Calculated properties

| compound | space group | theory | formation energy [eV atom⁻¹] |
|---|---|---|---|
| ScIrGe2 | Immm | r²SCAN | -0.73 |
| Ca3Pt2Ag | P4/mmm, No. 123 | r²SCAN | -0.75 |
| CaLaZn | I4mm, No. 107 | r²SCAN | -0.19 |
| BaSrOTe | Cmcm, No. 63 | r2SCAN+rVV10 | -2.48 |
| RbTlSe | P21/m, No. 11 | r2SCAN+rVV10 | -0.87 |
| TlCaO2Cl | P21/m, No. 11 | r²SCAN | -1.82 |
| Zr2Mo3Ge4 | P21/c, No. 14 | r²SCAN | -0.49 |
| CaCoCuGe2 | I-4m2, No. 119 | r²SCAN | -0.38 |
| AgCuAlF6 | P-31c | r²SCAN | -2.55 |
| K2AgAuCl6 | C2/m | r2SCAN+rVV10 | -1.28 |
| Sc2FeAl | P4/mmm, No. 123 | r²SCAN | -0.24 |
| BaAgCmSe3 | Cmcm | r2SCAN+rVV10 | -1.76 |
| PbCm2Br2 | P-3m1, No. 164 | r2SCAN+rVV10 | -1.31 |
| CsIr(PO4)2 | C2/m, No. 12 | r²SCAN | -1.90 |
| MnGaSe3 | Cmc21, No. 36 | r2SCAN+rVV10 | -0.72 |
| Sc5Co2Sb | I4/mcm, No. 140 | r²SCAN | -0.42 |
| Ba2Zn4Ga | P21/m, No. 11 | r²SCAN | -0.26 |
| C9H12N4S | P-1, No. 2 | r2SCAN+rVV10 | -0.01 |
| Mg8Ni2Rh | C2/m, No. 12 | r²SCAN | -0.13 |
| Sr4BiP2 | I-42d, No. 122 | r2SCAN+rVV10 | -1.15 |
| Na2AgSnBr5 | Cmc21, No. 36 | r2SCAN+rVV10 | -1.11 |
| Np3CmO8 | P-1, No. 2 | r2SCAN+U | -3.56 |
| K3CoBr6 | P21/c, No. 14 | r2SCAN+U+rVV10 | -1.30 |
| La2CdRhO6 | P21/c, No. 14 | r²SCAN | -2.41 |